First-principles data

* CH$_2$C(O)CHC(CH)O* + O* → CH$_2$C(O)CHC(C)O* + OH* step on the (100) surface of Rh: harmonic transition-state theory on r2SCAN+rVV10//rev-vdW-DF2 (remark: the same calculation in rev-vdW-DF2 missed its lab check on barriers) lg(k$_f$/s⁻¹) at 200 °C, site-normalised, unit coverages 1.3, lg(k$_f$/s⁻¹) at 300 °C, site-normalised, unit coverages 3.3, lg(k$_f$/s⁻¹) at 400 °C, site-normalised, unit coverages 4.7, log10 of the backward rate constant in site⁻¹ s⁻¹ at 300 °C and unit coverages 2.6
* Ru(CHD)(CO)* → Ru(CO)* + CHD* step on Ru(10$\bar{1}$5), chd: 1,3-cyclohexadiene: harmonic transition-state theory on optB88-vdW//rev-vdW-DF2 (remark: the same calculation in rev-vdW-DF2 missed its lab check on barriers; an adsorbate's ring lies on the surface, and has nearly left its metal) log10(k$_f$/s⁻¹) at 200 °C 6.8, log10(k$_f$/s⁻¹) at 300 °C 8.0, log10(k$_f$/s⁻¹) at 400 °C 8.9